Simulation summary

At the BEEF-vdW level, Hf2Nb2Zn (I4/mmm) shows a calculated bandgap energy of 0.0 eV.

According to DFT (r2SCAN), Sn3CdSSe3 (R3m) has an average volume per atom of 26 Å³/atom.

According to MACE-MPA-0 (machine-learned potential), TaPd2 (Cmcm) (remark: doubtful) has a heat of formation of -0.5 eV per atom.

At the DFT (PBEsol) level, Sr3PtO4 (I4/mmm) shows a static εr of 32.

At the DFT (PBEsol) level, Hf4AlAsN2 (P-6m2) shows a lowest zone-center optical phonon frequency (negative if imaginary) of 70.32 1/cm, a 300 K lattice-scattering resistivity in the basal plane of 30.27 micro-ohm cm, a c-axis electron-phonon resistivity at 300 K of 42.52 micro-ohm cm, an EPC constant λ of 0.330 and an electronic mean free path at T = 300 K of 7.229 nm.

At the DFT (r2SCAN) level, Cs2PbCl2Br2 (I4/mmm) shows an average volume per atom of 42 Å³/atom.

At the DFT (r2SCAN) level, CuAuSn (F-43m) shows a stiffness matrix element C44 of 19.65 GPa, a Poisson's ratio (Hill) of 0.415, a vL (polycrystal) of 3.351 km/s, an isotropic aggregate VS of 1.279 km/s and a θD from elastic constants of 161.8 K.

According to rVV10, HgGeS (P3m1) has a modulus of rigidity (Hill average) of 5.60 GPa, a VRH Young's modulus of 15.58 GPa, a stiffness matrix element C11 of 50.24 GPa, a stiffness matrix element C12 of 17.01 GPa and a stiffness matrix element C13 of 17.16 GPa.